When neutral W on the Ta site in ordered TaW₀.₅Mo₀.₅ (Fm3̄m) (supercell size: 32 atoms, reference: pure elements) is calculated with PET-OMat-S (machine-learned potential), the ΔEf is 0.08 eV. We ran rMS-RPBEl on neutral In on the Na site in KNaIn₂I₄ (P2/m) (supercell size: 32 atoms, reference: pure elements) (remark: doubtful: it includes the strain energy of another functional's geometry) and found that its ΔEf is 1.85 eV. When a neutral O interstitial in Hf4Zr3N7 (C2/m) (42-atom cell, from the pure elements) is calculated with N12 (remark: doubtful: it includes the strain energy of another functional's geometry), the ΔEf is -0.99 eV. When a neutral Zn monovacancy (site 1 of 4) in Hg₂Zn₄S₃Se₃ (P1) (supercell size: 24 atoms, reference: pure elements) is calculated with r2SCAN meta-GGA, the ΔEf is 3.74 eV. We ran r2SCAN meta-GGA on a neutral Se monovacancy (next to 3 Ca and 3 La) in Ca₃La₅Se₈ (R3̄m) (supercell size: 32 atoms, reference: pure elements) and found that its ΔEf is 4.99 eV. We ran DFT (PBEsol) on a neutral Y monovacancy (site 3 of 3) in Y₈S₇ (I4/mmm) (30-atom supercell, S-rich conditions) and found that its ΔEf is -1.86 eV. We ran SevenNet-0 (machine-learned potential) on neutral Ge on the Si site (site 8 of 9) in SnGe₄Si₉ (R3m) (supercell size: 42 atoms, reference: pure elements) and found that its ΔEf is -0.01 eV. We ran DFT-LDA on a neutral Si monovacancy (site 11 of 15) in ordered Sn₀.₀₆₂₅Si₀.₉₃₇₅ (Cm) (48-atom supercell, Sn-rich conditions) (remark: doubtful: it includes the strain energy of another functional's geometry) and found that its ΔEf is 1.62 eV.